{"compound": "monoclinic IrCu2Zn2", "space_group": "C2/c, monoclinic", "method": "r2SCAN", "unscreened intraband plasma energy [eV]": 4.90, "minimum unscreened plasma energy over polarizations [eV]": 4.27, "energy of the lowest plasmon mode [eV]": 14.56, "plasmonic FOM (−Re ε/Im ε) at 633 nm": 0.44, "opaque-surface solar absorptance α_sol [%]": 36, "daylight transmittance of a 10 nm film [%]": 28}
{"compound": "orthorhombic Ba2Ac2Mn4O11", "space_group": "Cmmm, orthorhombic", "method": "r2SCAN+U", "effective mass of electrons [m_0]": 0.64}
{"compound": "monoclinic BaCaFeF7", "space_group": "P2_1/c, monoclinic", "method": "HSE06", "theoretical direct gap Eg^dir [eV]": 5.25}
{"compound": "tetragonal MgGaAl2", "space_group": "P4/mmm, tetragonal", "method": "r2SCAN", "average interband ε₂ between 800 and 2500 nm": 63}
{"compound": "CuTcO4", "space_group": "Cmcm", "method": "r2SCAN", "energy above hull (E_hull) [meV atom⁻¹]": 0.0, "cohesive energy Ec [eV/atom]": 4.87, "crystal density [g/cc]": 4.79}
{"compound": "tetragonal BiMn(AsO4)2", "space_group": "I-4m2, tetragonal", "method": "r2SCAN+U", "G [GPa]": 44.2, "Young's modulus [GPa]": 118, "Poisson's coefficient ν": 0.33, "crystal density [g/cc]": 5.90, "bulk modulus of elasticity [GPa]": 113, "universal anisotropy index A^U": 1.3}
{"compound": "Ac2O2S", "space_group": "P-3m1", "method": "r2SCAN", "energy above hull (E_hull) [meV atom⁻¹]": 0.0, "cohesive energy Ec [eV/atom]": 6.55, "crystal density [g/cc]": 7.77, "formation energy per atom including spin-orbit coupling [eV/atom]": -3.408}
{"compound": "Ti2VCo", "space_group": "Fm-3m", "method": "r2SCAN", "ħω_p [eV]": 3.50, "√⟨v_F²⟩ [×10⁵ m/s]": 2.93, "product of electrical resistivity ρ and carrier mean free path λ [×10⁻¹⁶ Ω m²]": 12.8, "spin polarization of the current [%]": -29}